First-principles data

Crystal, Space group, Case, Theory, Remark, Result
monoclinic CsTl2MnI8, P2/m, -, r2SCAN meta-GGA, -, θCW 32 K
orthorhombic Co2Pt, Immm, -, r2SCAN meta-GGA, -, Co-site field-gradient asymmetry parameter 0.08; platinum electric field gradient (Vzz) -10.5 ×10²¹ V/m²; Pt-site field-gradient asymmetry parameter 0.89
Ca3La2Ir2, C2/m, -, r2SCAN meta-GGA, -, La-site field-gradient asymmetry parameter 0.23; iridium electric field gradient (Vzz) -21.6 ×10²¹ V/m²; Ir-site field-gradient asymmetry parameter 0.40
Mo2Rh9Ir, P-1, -, r2SCAN meta-GGA, -, Ir NQCC (absolute value) 48.7 MHz; highest zero-field quadrupole resonance frequency of the Ir nuclei 24.5 MHz
monoclinic NiAuI4, C2/m, -, r2SCAN+U+rVV10, -, formation energy -0.10 eV atom⁻¹
orthorhombic WMnB, Pnma, -, r2SCAN + spin-orbit coupling, -, W orbital magnetic moment (spin quantization axis along b) -0.002 μB; B orbital magnetic moment (spin quantization axis along b) -0.003 μB; orbital contribution to the B magnetic moment with spins oriented along the c axis -0.003 μB
a-Sc0.7Mg0.3O1.35/SiGe3 stack, -, -, r2SCAN meta-GGA, a learned potential made the glass; this method failed its lab check, density ρ of the insulating film 3.499 g/cm3; optical dielectric constant of the insulator 3.841
hexagonal Ba3As2P, P-62m, -, r2SCAN + spin-orbit coupling, "The undoped crystal's own electrons and holes change the coefficient by 10 μV/K or more up to 10¹⁸ per cm³ at 600 K and up to 10²⁰ at 900 K, and the second set's often at heavier doping and lower temperature too. Those values, of which some even have their sign reversed, hang on the gap, and on giving electrons and holes the same relaxation time. r2SCAN usually makes a gap too narrow. HSE06 gives these bands a gap of 0.91 eV", undoped a-axis Seebeck coefficient at room temperature -346 μV/K
MnNi12Ga3, P4/mmm, -, r2SCAN + spin-orbit coupling, -, orbital contribution to the Mn magnetic moment with spins oriented along the c axis 0.013 μB; mL(Mn) with spins along the a direction 0.014 μB
tetragonal Sr2TeF2, I4/mmm, "N-for-Te substitution, under the most favorable growth conditions for the defect", r2SCAN with HSE06 band edges, -, formation energy in the +2 charge state with the Fermi level at the valence band maximum 0.65 eV
TiAuGa, F-43m, -, r2SCAN meta-GGA, -, hole effective mass including the polaron correction 1.7 m_e
monoclinic titanium difluoride, Pc, -, r2SCAN+U+rVV10, -, density of states effective mass of holes 6.0 m_e; VB effective density of states at room temperature 3.7e+20 per cm³; valence-band separation Ev1 − Ev2 within the VBM spin channel 0.13 eV
tetragonal iron trialuminide, P4_2/mnm, -, HSE06 + spin-orbit coupling, -, undoped a-axis Seebeck coefficient at room temperature 293 μV/K; undoped a-axis Seebeck coefficient at 600 K 232 μV/K; undoped a-axis Seebeck coefficient at 900 K 193 μV/K; Seebeck tensor component Scc at room temperature without doping 438 μV/K; Seebeck tensor component Scc at 600 K without doping 272 μV/K; Seebeck tensor component Scc at 900 K without doping 199 μV/K
orthorhombic Cs2NiCrS4, Fddd, -, r2SCAN+rVV10 shifted to the HSE06 gap, -, direct absorption coefficient at 589 nm 7.8 per μm
monoclinic Ba2Pt2Al, C2/c, -, r2SCAN meta-GGA, -, platinum electric field gradient (Vzz) 30.4 ×10²¹ V/m²; Pt-site field-gradient asymmetry parameter 0.44
cubic BaF2, Fm-3m, Mn on Ba's site, r2SCAN with HSE06 band edges, -, classical barrier for electron capture by multiphonon emission at a center of charge +1 0.49 eV
brannerite cadmium metavanadate, -, Mo-for-vanadium substitution, DD-RSH-CAM, further charges may be stable, Ec − ε(+/0) 1.84 eV
Ba2Zr7O16, R-3, holes, r2SCAN + spin-orbit coupling, -, max. power factor/τ (T = 900 K) 19 ×10¹⁰ W/(m K² s)
rhombohedral LaY3(BO3)4, R32, electrons in the conduction band, HSE06 + spin-orbit coupling, -, peak thermoelectric power factor per relaxation time at room temperature for a thermopower magnitude of 100 μV/K or more 3.0 ×10¹⁰ W/(m K² s); peak thermoelectric power factor per relaxation time at 600 K for a thermopower magnitude of 100 μV/K or more 7.4 ×10¹⁰ W/(m K² s)
monoclinic lithium orthoniobate, P2/c, Li antisite on the Nb site, r2SCAN with HSE06 band edges, -, ε(3+/2+) − Ev 0.33 eV
trigonal BaGaSnH, P3m1, -, r2SCAN with HSE06 band edges, -, p-type pinning energy E_pin(p) − E_VBM 0.19 eV
TiV6Sn6, P6/mmm, -, r2SCAN meta-GGA, -, volume 18.2 Å³/atom
rhombohedral chromium carbodiimide, R-3c, 300 K, r2SCAN meta-GGA, -, phonon thermal conductivity in the a direction inside one 100 nm grain 14 W/mK; intragranular κ_lat along the b axis (grain size 100 nm) 14 W/mK; c-axis lattice thermal conductivity of a single 100 nm grain 13 W/mK
film of sulvanite-type Cu3VSe4 (110) on cubic CeO2 (110), -, -, r2SCAN+rVV10, -, work of interfacial separation 0.74 J/m^2; dipole-induced potential shift at the interface 2.75 eV